AsCdK [No. 129], (100) surface, 9.0 Å thick film by TASK → valence band maximum below the vacuum level 2.93 eV
GaInN₃Y [No. 4], (001) surface, 10.6 Å thick film by r²SCAN → valence band maximum below the vacuum level 3.74 eV
Bi₂F₈Ni, neutral point defect V_F (next to 2 Ni) in a sheet, 33-atom supercell by LDA+U (remark: doubtful) → valence band maximum below the vacuum level 5.28 eV
GeO₆V₂ [No. 12], (100) surface, 6.9 Å thick film by HSE → valence band maximum below the vacuum level 7.58 eV
AsCaPt [No. 26], (110) surface, 11.7 Å thick film by DFT-LDA → valence band maximum below the vacuum level 3.98 eV
CdO₃SnZn [No. 11], (010) surface, 4.4 Å thick film by r2SCAN+D3(BJ) → valence band maximum below the vacuum level 5.44 eV
GaIn₃PSb₃ [No. 160], (112̄0) surface, 4.4 Å thick film by HSE → valence band maximum below the vacuum level 5.32 eV
AlGaNP [No. 156], (112̄0) surface, 5.2 Å thick film by WC → valence band maximum below the vacuum level 5.30 eV
Ba₂Li₃N₄Ta [No. 15], (001) surface, 9.6 Å thick film by BEEF-vdW → valence band maximum below the vacuum level 2.66 eV
CsBH4, (001) film, about 14 Å thick (on the ordered crystal's own axes) by r²SCAN → valence band maximum below the vacuum level 6.70 eV
AlBIn₂Sb₄ [No. 8], (010) surface, 8.6 Å thick film by GGA-PBEsol → valence band maximum below the vacuum level 4.72 eV
Cd₄O₅Zn [No. 160], (112̄0) surface, 5.2 Å thick film by vdW-DF-C09 → valence band maximum below the vacuum level 5.49 eV
Rb₂O (dirubidium oxide), (101̄0)-oriented film, slab thickness of about 14 Å by DFT-LDA → valence band maximum below the vacuum level 2.08 eV
ScSe₃Si, nanosheet by HSE → valence band maximum below the vacuum level 6.80 eV
GeAsSe [C2/m], sheet, 5 layers by HISS → valence band maximum below the vacuum level 5.47 eV
InSiS3 [C2/m], sheet, 2 layers by rev-vdW-DF2 → valence band maximum below the vacuum level 6.13 eV